We ran DFT (r2SCAN) on Mo₃B (space group Cmcm) and found that its D_calc is 9.43 g cm⁻³, its E_compound − E_competing phases is 79 meV atom⁻¹, its cohesive energy per atom is 5.95 eV/atom and its DOS(EF) is 0.63 per eV per atom.
We ran r2SCAN+U on Li₂Co₃NbO₈ (space group P6₃mc) and found that its D_calc is 5.23 g cm⁻³ and its E_compound − E_competing phases is 36 meV atom⁻¹.
When LuRuGe (space group Pnma) is calculated with DFT (r2SCAN), the D_calc is 10.84 g cm⁻³, the E_compound − E_competing phases is 33 meV atom⁻¹, the cohesive energy per atom is 5.59 eV/atom and the DOS(EF) is 0.77 per eV per atom.
When ordered SnTe₀.₅S₀.₅ (space group P2₁/m) is calculated with r2SCAN+rVV10, the D_calc is 5.75 g cm⁻³, the E_compound − E_competing phases is 37 meV atom⁻¹ and the cohesive energy per atom is 3.49 eV/atom.
When Fe3NiP2 (space group Pmc21) is calculated with DFT (r2SCAN), the D_calc is 7.29 g cm⁻³, the E_compound − E_competing phases is 57 meV atom⁻¹, the cohesive energy per atom is 4.56 eV/atom and the DOS(EF) is 0.39 per eV per atom.
We ran DFT (r2SCAN) on Ca(N₃)₂ (space group Fddd) and found that its D_calc is 2.24 g cm⁻³, its E_compound − E_competing phases is 86 meV atom⁻¹ and its cohesive energy per atom is 4.60 eV/atom. Measurements on it find a density of 2.2 g/cm³.
When ErMn₆Ge₆ (space group P6/mmm) is calculated with DFT (r2SCAN), the D_calc is 8.24 g cm⁻³, the E_compound − E_competing phases is 17 meV atom⁻¹ and the DOS(EF) is 0.24 per eV per atom.
When ordered Hf₀.₂₅Ti₀.₇₅N (space group Cmmm) is calculated with DFT-PBEsol, the D_calc is 7.95 g cm⁻³, the E_compound − E_competing phases is 31 meV atom⁻¹ and the DOS(EF) is 0.41 per eV per atom.